Computed values

Crystal, Space group, Case, Functional, Lowest optical phonon frequency at Γ (imaginary shown as negative) [cm^-1]
Sn2Pb3Si3, Cmm2, "(001) biaxial strain, ε = +1%", DFT-r2SCAN, 18.58